First-principles data

* Ru_5 cluster supported on a WS2 monolayer, most stable cluster geometry obtained, surface reaction not included: rev-vdW-DF2 (remark: the same calculation in r2SCAN+rVV10 missed its lab check) binding energy per atom against isolated adatoms (positive if bound) 1.49 eV, energy to detach one atom as an isolated adatom 1.97 eV, energy per atom relative to the bulk metal 2.80 eV, binding energy per atom against free atoms (positive if bound) 4.36 eV
* Sn_2 cluster on Si(111):H with each top-layer Si atom bonded to one H, most stable cluster geometry obtained, surface reaction not included: r2SCAN+rVV10 (remark: this method missed its lab check; rests on an intact structure that is metastable against reacting with the surface) binding energy per atom against isolated adatoms (positive if bound) 0.78 eV, energy to detach one atom as an isolated adatom 1.57 eV, binding energy per atom against free atoms (positive if bound) 1.58 eV
* a 6-atom Rh cluster on bare RuO2(110), lowest form found, unreacted with the surface: RPBE (remark: the same calculation in r2SCAN+rVV10 missed its lab check; the slab's magnetism may be an artefact) binding energy per atom against isolated adatoms (positive if bound) 1.13 eV, energy to detach one atom as an isolated adatom 0.58 eV, energy per atom relative to the bulk metal 1.33 eV, binding energy per atom against free atoms (positive if bound) 3.65 eV, energy to split into adsorbed clusters of 4 and 2 atoms 1.70 eV, energy to split into adsorbed clusters of 3 and 3 atoms 2.02 eV
* 3-atom Co cluster on bare NiSi(010), in the setting Pnma, whose b is the shortest axis, energetically lowest form found, including reactive binding to the surface: r2SCAN+rVV10 (remark: this method missed its lab check; may include a change of the surface itself; it reacts with the surface, and a lower structure may well be missing; the thin slab distorts; the surface is metastable, as it has a lower form) binding energy per atom against isolated adatoms (positive if bound) 0.06 eV, binding energy per atom against free atoms (positive if bound) 5.09 eV
* 6-atom Cu nanocluster on ML h-BN, most stable cluster geometry obtained, surface reaction not included: PBEsol (remark: the same calculation in r2SCAN+rVV10 missed its lab check) binding energy per atom against isolated adatoms (positive if bound) 1.82 eV, energy to detach one atom as an isolated adatom 2.64 eV, energy per atom relative to the bulk metal 1.78 eV, binding energy per atom against free atoms (positive if bound) 2.29 eV, energy to split into adsorbed clusters of 4 and 2 atoms 2.20 eV, energy to split into adsorbed clusters of 3 and 3 atoms 3.29 eV
* Al_2 on bare Ge(100)-p(2×2) with tilted (buckled) dimers, most stable cluster geometry obtained, surface reaction not included: PBEsol (remark: the same calculation in r2SCAN+rVV10 missed its lab check; may include a change of the surface itself) binding energy per atom against isolated adatoms (positive if bound) 0.59 eV, energy to detach one atom as an isolated adatom 1.19 eV, energy per atom relative to the bulk metal 0.22 eV, binding energy per atom against free atoms (positive if bound) 3.59 eV
* ruthenium cluster containing 6 atoms on alpha-cristobalite SiO2(101), single silanol density 4.9 per nm², most stable cluster geometry obtained, surface reaction not included: HSE06+D3(BJ)//r2SCAN+rVV10 (remark: the same calculation in r2SCAN+rVV10 missed its lab check; may include a change of the surface itself; rests on an intact structure that is metastable against reacting with the surface; the program warned about an electronic state) binding energy per atom against isolated adatoms (positive if bound) 2.44 eV, binding energy per atom against free atoms (positive if bound) 2.94 eV, energy to split into adsorbed clusters of 4 and 2 atoms 4.47 eV
* a 2-atom Sb cluster on bare GaN(10-10), lowest form found, unreacted with the surface: rev-vdW-DF2 (remark: the same calculation in r2SCAN+rVV10 missed its lab check) binding energy per atom against isolated adatoms (positive if bound) 0.78 eV, energy to detach one atom as an isolated adatom 1.56 eV, binding energy per atom against free atoms (positive if bound) 3.23 eV